hydroxylated α-Al2O3(0001) slab bearing 15.3 bridging OH per square nanometer of surface, band of the Al-O stretch of OH bonded to two Al and Ru (one mode per cell) at the reacting site after the step Ru(chd)(CO)3 → Ru(chd)(CO)2* + CO (chd = 1,3-cyclohexadiene), lateral cell size 1.4 nm² by rev-vdW-DF2 (remark: not checked against measurements; the product may have lower forms; less sure, as it couples to atoms that were held) → IR intensity per cell from the dynamic dipole normal to the surface 6.4 km/mol
otherwise H-terminated Ge(110), band of the twist of SiH2 bonded to C and Ge (mixed with the rock of CH3 bonded to Si; one mode per cell) at the reacting site after the step SiH3CH3(g) → SiH2CH3* + H* (at two bonded surface atoms (bare Ge and bare Ge)), lateral cell size 1.4 nm² by r²SCAN+rVV10 (remark: not checked against measurements; the product may have lower forms) → IR intensity per cell from the dynamic dipole normal to the surface 0.4 km/mol
β-Si3N4(0001) with 6.0 NH2 and 6.0 NH per nm², band of the N-H stretch of weakly hydrogen-bonded NH bonded to two Si (one mode per cell) at the reacting site after the step N-H* + N-HfCl3* → (N)2HfCl2* + HCl (earlier: HfCl4 binds at N-H and loses Cl as HCl), 1.5 nm² cell by r²SCAN+rVV10 (remark: not checked against measurements; the product may have lower forms) → IR intensity per cell from the dynamic dipole normal to the surface 17 km/mol
α-cristobalite SiO2(101) with a single-silanol density of 4.9 nm⁻², band of the skeletal bend at CH bonded to two C and Ru (mixed with the bend of CH bonded to two C and Ru; skeletal bend at Ru bonded to five C and two O; the higher in wavenumber of 2 such; one mode per cell) at the reacting site before the step O-Ru(C5H5)* + H2O → O-Ru(OH)* + CpH (earlier: RuCp2 binds at O-H and loses Cp as CpH), lateral cell size 1.6 nm² by rev-vdW-DF2 (remark: not checked against measurements) → IR intensity per cell from the dynamic dipole normal to the surface 1.3 km/mol
amorphous InGaZnO4 with 6.9 OH/nm², band of the bend of OH bonded to Ga and In (the lower in wavenumber of 2 such; one mode per cell) at the reacting site after the step O-H* + O-MoO2Cl* → (O)2MoO2* + HCl (earlier: MoO2Cl2 binds at O-H and loses Cl as HCl), lateral cell size 1.2 nm² by PBEsol (remark: not checked against measurements; one small patch, and a learned potential made the glass; the product may have lower forms) → IR intensity per cell from the dynamic dipole normal to the surface 4.7 km/mol
H-terminated Si(100)-(2×1) (one H per dimer atom), band of the antisymmetric Si-O stretch of O bonded to C and Si (mixed with the O-C stretch of CH3 bonded to O; one mode per cell) at the reacting site after the step Si-H* + SiPh(OMe)3 → Si-SiPh(OMe)2* + MeOH, lateral cell size 1.2 nm² by PBEsol (remark: not checked against measurements; the product may have lower forms; rough, from few k-points) → per-cell infrared absorption intensity summed over x and y in the surface plane 88 km/mol
clean Rh(111) surface, band of the antisymmetric Mo-F stretch of F bonded to Mo and Rh (the lower in wavenumber of 2 such; one mode per cell) at the reacting site after the step MoF6 → MoF5* + F*, lateral cell size 1.0 nm² by PBEsol (remark: not checked against measurements; the product may have lower forms) → IR intensity per cell from the dynamic dipole normal to the surface 0.0 km/mol
hydroxylated w-ZnO(0001) with a bridging OH density of 5.6 nm⁻², band of the Zn-O stretch of OH bonded to Zn (one mode per cell) at the reacting site after the step O-H* + HfCl4 → O-HfCl3* + HCl, lateral cell size 1.1 nm² by rev-vdW-DF2 (remark: not checked against measurements; the slab has an unscreened polarization field; the product may have lower forms) → IR intensity per cell from the dynamic dipole normal to the surface 3.1 km/mol
hydroxylated m-HfO2(-111) with 2.3 terminal and 2.3 bridging OH groups per nm², band of the rock of CH2 bonded to Al and C (mixed with the Al-O stretch of OH bonded to Al and Hf; bend of OH bonded to Al and Hf; the higher in wavenumber of 2 such; one mode per cell) at the reacting site after the step O-H* + AlEt3 → O-AlEt2* + C2H6, lateral cell size 1.3 nm² by PBEsol (remark: not checked against measurements; the product may have lower forms) → IR intensity per cell from the dynamic dipole normal to the surface 36 km/mol
clean Ru(0001) surface, band of the symmetric Ru-F stretch of F bonded to three Ru (one mode per cell) at the reacting site before the step F* + SiF3* → SiF4 (earlier: SiF4 dissociates at its bond to F), lateral cell size 1.0 nm² by PBEsol (remark: not checked against measurements) → IR intensity per cell from the dynamic dipole normal to the surface 2.6 km/mol
clean Mo(110) surface, band of the bend of CH bonded to two C and Mo (the 6th highest in wavenumber of 6 such; 2 modes per cell) at the reacting site after the step aniline → NHPh* + H* (aniline dissociates at a bond to H), lateral cell size 1.1 nm² by rev-vdW-DF2 (remark: not checked against measurements; the product may have lower forms) → IR intensity per cell from the dynamic dipole normal to the surface 7.0 km/mol
clean Al(111) surface, band of the rock of CH3 bonded to Si (the lower in wavenumber of 2 such; 3 modes per cell) at the reacting site after the step SiMe3* → SiMe2* + Me* (earlier: SiMe3(NMe2) dissociates at its bond to NMe2), lateral cell size 1.1 nm² by PBEsol (remark: not checked against measurements; the product may have lower forms) → IR intensity per cell from the dynamic dipole normal to the surface 4.3 km/mol
hydroxylated h-La2O3(0001) slab carrying 10.0 OH groups per nm², band of the bend of OH bonded to three La (the lower in wavenumber of 2 such; 5 modes per cell) at the reacting site after the step O-H* + MoO2Cl2 → O-MoO2Cl* + HCl, lateral cell size 1.2 nm² by rev-vdW-DF2 (remark: not checked against measurements; one of several forms of this termination; the product may have lower forms) → IR intensity per cell from the dynamic dipole normal to the surface 8.4 km/mol
clean Ir(111) surface, band of the symmetric Ru-O stretch of O bonded to Ir and Ru (one mode per cell) at the reacting site after the step RuO4 → RuO3* + O*, lateral cell size 1.0 nm² by r²SCAN+rVV10 (remark: not checked against measurements; the product may have lower forms) → IR intensity per cell from the dynamic dipole normal to the surface 2.0 km/mol